Formula  Case  Functional  Remark  Result
Cl-precovered Rh(111) (6.0 Cl per nm²) with adsorbed RhCl(PF3)  slab area 1.01 × 10⁻¹⁴ cm² per cell  RPBE//rev-vdW-DF2  the same calculation in rev-vdW-DF2 missed its lab check on clean surfaces; the layer rearranges into a higher form than its reference, and a lower one may exist; an adsorbed state may be short-lived  reaction energy of formation from solid rhodium and the gases HCl, HF, PH3 and H2 0.05 eV; shift in adsorption energy vs. the clean surface (positive if weaker) 1.89 eV
Cl on O's site in amorphous InGaZnO4 of low density (5.53 g/cm³)  mean over sites, Fermi level at the conduction band minimum, against ½Cl2 and ½O2  r²SCAN  a learned potential made the glass; not checked against measurements; some of its traps are shallow in r2SCAN, and may ionise in a larger cell  E_form, charge state -1 2.36 eV
CH3CNHCH on Ru(0001)  -  r2SCAN+rVV10//rev-vdW-DF2  the same calculation in rev-vdW-DF2 missed its lab check  formation energy w.r.t. CH4(g) + NH3(g) + H2(g) 2.88 eV
CHCH(C)O on Mo(111)  -  RPBE//rev-vdW-DF2  the same calculation in rev-vdW-DF2 missed its lab check  formation energy w.r.t. CH4(g) + H2O(g) + H2(g) 3.41 eV
CH3C(CH)O on Ir(111)  -  rev-vdW-DF2  this method missed its lab check  formation energy w.r.t. CH4(g) + H2O(g) + H2(g) 2.19 eV